{"compound": "the reaction SiIOCH(CH2N(CH3)2)(CH3)* → SiOCH(CH2N(CH3)2)(CH3)* + I* on Ni/Si-terminated NiSi(010) (axes b < a < c)", "method": "RPBE//rev-vdW-DF2", "reaction barrier measured from the adsorbed reactant [eV]": 0.26}
{"compound": "dissociation of adsorbed Al(CH₃CH(CH₂)CH₃)3I into adsorbed Al(CH₃CH(CH₂)CH₃)3 and adsorbed I on Al/Cu-terminated η2-CuAl(001), indexed with b < c < a", "method": "r2SCAN+rVV10//rev-vdW-DF2", "remark": "the same calculation in rev-vdW-DF2 missed its lab check", "reaction barrier measured from the adsorbed reactant [eV]": 0.35}
{"compound": "the reaction Al(EtCp)(CH3)* → Al(CH3)* + (EtCp)* on Al-terminated Ni2Al3(10-11)", "method": "RPBE//rev-vdW-DF2", "remark": "an adsorbate's ring lies on the surface, and has nearly left its metal", "reaction barrier measured from the adsorbed reactant [eV]": 0.10}
{"compound": "the reaction Ir(CH3C(O)CHC(CH2)O)* → Ir* + CH3C(O)CHC(CH2)O* on Ir(100)", "method": "r2SCAN+rVV10//rev-vdW-DF2", "remark": "the same calculation in rev-vdW-DF2 missed its lab check; the barrier may be too low, as DFT didn't follow the whole path", "reaction barrier measured from the adsorbed reactant [eV]": 0.73}
{"compound": "the reaction SiBr2CH3* → CH3* + SiBr2* on W(110)", "method": "rev-vdW-DF2", "remark": "this method missed its lab check; the barrier may be far too high, as the path may not begin at the reactant's lowest pose; only an estimate, as no saddle converged; a reactant or product has no intact minimum; further bonds break past the saddle", "reaction barrier measured from the adsorbed reactant [eV]": 1.69}
{"compound": "step HI* → H* + I* on ZrSi₂(021) (Si termination, axes c < a < b)", "method": "r2SCAN+rVV10//rev-vdW-DF2", "remark": "the same calculation in rev-vdW-DF2 missed its lab check; the saddle is mainly another motion than the bond's breaking", "reaction barrier measured from the adsorbed reactant [eV]": 0.16, "saddle-point energy with respect to the gaseous reactant [eV]": -0.32}
{"compound": "HCOOH* → CHOH* + O* on Ru(10-15) precovered with 8.9 O/nm²", "system": "supercell area of 1.35 nm²", "method": "optB88-vdW//rev-vdW-DF2", "remark": "the same calculation in rev-vdW-DF2 missed its lab check on clean surfaces' barriers; the barrier may be too high, as the path starts above the reactants' lowest state; the layer rearranges into a higher form than its reference, and a lower one may exist; the search may have missed a lower arrangement of the layer", "reaction barrier measured from the adsorbed reactant [eV]": 1.51, "saddle-point energy with respect to the gaseous reactant [eV]": 0.47, "change in apparent activation energy relative to the clean surface, both measured from the gas phase [eV]": 1.02}
{"compound": "dissociation of adsorbed SiCl₄ into adsorbed SiCl₃ and Cl on the Si/Ti-terminated Ti₅Si₃(0001) surface", "method": "optB88-vdW//rev-vdW-DF2", "remark": "the same calculation in rev-vdW-DF2 missed its lab check; the program warned about an electronic state; the barrier may be too low, as DFT didn't follow the whole path", "reaction barrier measured from the adsorbed reactant [eV]": 0.00, "saddle-point energy with respect to the gaseous reactant [eV]": -2.34}
{"compound": "cleavage of adsorbed SiHCl₃ to adsorbed SiCl₃ plus adsorbed H on Ni-terminated δ-Ni₂Si(100) (b < a < c) precovered to 22.9 Ni per nm²", "system": "supercell area of 1.05 nm²", "method": "rev-vdW-DF2", "remark": "this method missed its lab check on clean surfaces' barriers; an adsorbed state may be short-lived; it may split as it lands; the saddle is mainly another motion than the bond's breaking", "reaction barrier measured from the adsorbed reactant [eV]": 0.02}
{"compound": "reaction CH3* → CH2* + H* on Si-terminated NbSi2(10-12) precovered with 7.8 CH3 per nm²", "system": "supercell area of 1.53 nm²", "method": "r2SCAN+rVV10//rev-vdW-DF2", "remark": "the same calculation in rev-vdW-DF2 missed its lab check on clean surfaces' barriers; the surface itself rearranges; the layer rearranges into a higher form than its reference, and a lower one may exist; may include a further rebuilding of the surface", "reaction barrier measured from the adsorbed reactant [eV]": 0.66, "change in apparent activation energy relative to the clean surface, both measured from the gas phase [eV]": 0.80}
{"compound": "Co(CH₂CHCH₂)(CO)₃(a) → Co(CH₂CHCH)(CO)₃(a) + H(a) on Si-terminated CoSi₂(111) predosed to a coverage of 8.1 Cl atoms/nm²", "system": "supercell area of 1.49 nm²", "method": "r2SCAN+rVV10//rev-vdW-DF2", "remark": "the same calculation in rev-vdW-DF2 missed its lab check on clean surfaces' barriers; the surface itself rearranges; the barrier may be too high, as the path starts above the reactants' lowest state; the layer rearranges into a higher form than its reference, and a lower one may exist", "reaction barrier measured from the adsorbed reactant [eV]": 2.21}
{"compound": "reaction SiH3N(CH3)2* → SiH2N(CH3)2* + H* on Si-terminated tetragonal MoSi2(112) precovered with 3.6 (Cp) per nm²", "system": "supercell area of 1.65 nm²", "method": "RPBE//rev-vdW-DF2", "remark": "the layer rearranges into a higher form than its reference, and a lower one may exist; the search may have missed a lower arrangement of the layer; the reactant is unbound in this method, so this means little", "reaction barrier measured from the adsorbed reactant [eV]": 1.97}
{"compound": "Hf(HBr)(NH₂)Br₃* formation from Hf(NH₃)Br₄* on Hf/N-terminated HfN(100)", "method": "optB88-vdW//rev-vdW-DF2", "remark": "the same calculation in rev-vdW-DF2 missed its lab check", "reaction barrier measured from the adsorbed reactant [eV]": 1.63}
{"compound": "Al(CH₃)₃* → Al(CH₃)₂* + CH₃* on CH₃-precovered (7.9 nm⁻²) Al/Rh-terminated RhAl(110)", "system": "supercell area of 1.01 nm²", "method": "RPBE//rev-vdW-DF2", "remark": "an adsorbed state may be short-lived; the barrier may be too high, as the path starts above the reactants' lowest state; the reactant is unbound in this method, so this means little", "reaction barrier measured from the adsorbed reactant [eV]": 3.01}
{"compound": "decomposition of surface-bound (CH₃)₃CNH₂ to surface-bound (CH₃)₃CNH and H on Mo(110) with 2.9 coadsorbed (CH₃)₃CN per nm²", "system": "supercell area of 1.75 nm²", "method": "RPBE//rev-vdW-DF2", "remark": "the reactant is unbound in this method, so this means little", "reaction barrier measured from the adsorbed reactant [eV]": 1.04}
{"compound": "reaction Rh(cyclo[CCH2CH2CHCHCH2CH2CH])(Cp)* → Rh(Cp)* + cyclo[CCH2CH2CHCHCH2CH2CH]* on Rh(100)", "method": "optB88-vdW//rev-vdW-DF2", "remark": "the same calculation in rev-vdW-DF2 missed its lab check; an adsorbate's ring lies on the surface, and has nearly left its metal; the barrier may be too low, as DFT didn't follow the whole path; the barrier may be far too high, as the path may not begin at the reactant's lowest pose", "reaction barrier measured from the adsorbed reactant [eV]": 0.91}
{"compound": "[CH₃][N]1[Si]2[N]([CH₃])[C]12[CH₃]* → cyclo[C(CH₃)N(CH₃)SiN(CH₃)]* step at the Co(0001) surface", "method": "RPBE//rev-vdW-DF2", "remark": "an earlier saddle may be higher; further bonds break past the saddle", "reaction barrier measured from the adsorbed reactant [eV]": 1.71}
{"compound": "dissociation of adsorbed cyclo[CH(SiI)CHCHCHCH] into adsorbed cyclo[CH(Si)CHCHCHCH] and adsorbed I on the Si-terminated (210) surface of HfSi (cell axes ordered b < c < a)", "method": "optB88-vdW//rev-vdW-DF2", "remark": "the same calculation in rev-vdW-DF2 missed its lab check; the top lies below the separated reactants or products", "reaction barrier measured from the adsorbed reactant [eV]": 0.24}
{"compound": "WOF₃(a) → WOF₂(a) + F(a) on Si-terminated t-WSi₂(112) predosed to a coverage of 12.9 O atoms/nm²", "system": "supercell area of 1.24 nm²", "method": "RPBE//rev-vdW-DF2", "remark": "the surface itself rearranges; the layer rearranges into a higher form than its reference, and a lower one may exist; may include a further rebuilding of the surface; a reactant or product has no intact minimum; further bonds break past the saddle", "reaction barrier measured from the adsorbed reactant [eV]": 0.00}
{"compound": "reaction SiH3N(CH3)2* → N(CH3)2* + SiH3* on Si-terminated MnP-type RhSi(011) (axes b < a < c) precovered with 10.1 F per nm²", "system": "supercell area of 1.58 nm²", "method": "RPBE//rev-vdW-DF2", "remark": "the surface itself rearranges; the layer rearranges into a lower form than its reference; it may split as it lands; the layer has a lower arrangement that the search missed; the barrier may be far too high, as the path may not begin at the reactant's lowest pose; counts from the reactant's rearranged layer; the top may be too high, as its layer is in a higher form than the reactant's; may include a further rebuilding of the surface; only an estimate, as no saddle converged; further bonds break past the saddle", "reaction barrier measured from the adsorbed reactant [eV]": 0.64}
{"compound": "the reaction Sc(Me-amd)2* → Sc(CH3NC(CH3)NCH2)(Me-amd)* + H* on Sc/Si-terminated ScSi(010) (axes c < a < b)", "system": "Me-amd: N,N'-dimethylacetamidinate", "method": "RPBE//rev-vdW-DF2", "reaction barrier measured from the adsorbed reactant [eV]": 1.08}
{"compound": "SiH₃N(CH₃)₂* → N(CH₃)₂* + SiH₃* over CoSi(100) terminated by Co and Si, acac precoverage 2.6 nm⁻²", "system": "1.56 nm² cell, acac: acetylacetonate", "method": "r2SCAN+rVV10//rev-vdW-DF2", "remark": "the same calculation in rev-vdW-DF2 missed its lab check on clean surfaces' barriers; it may split as it lands; the energy of spin polarization is rev-vdW-DF2's; only an estimate, as no saddle converged; the slab's lower magnetic state isn't used", "reaction barrier measured from the adsorbed reactant [eV]": 1.46}
{"compound": "the reaction CH3C(C)NCCHN* → CH3C(C)NC* + HCN* on Al/Co-terminated CoAl(110) precovered with 2.2 I per nm²", "system": "0.91 nm² cell", "method": "RPBE//rev-vdW-DF2", "remark": "the barrier may be too high, as the path starts above the reactants' lowest state; the program warned about an electronic state", "reaction barrier measured from the adsorbed reactant [eV]": 1.28, "Ea,rev (from separately adsorbed products) [eV]": 1.97, "change in apparent activation energy relative to the clean surface, both measured from the gas phase [eV]": 0.27}
{"compound": "reaction Ni(cyclo[C(CHCH3)CHCHCHCH])(EtCp)* → Ni(EtCp)* + cyclo[C(CHCH3)CHCHCHCH]* on Al-terminated NiAl(100)", "method": "RPBE//rev-vdW-DF2", "remark": "a bond is so stretched that an adsorbate may be little more than its pieces", "reaction barrier measured from the adsorbed reactant [eV]": 0.64}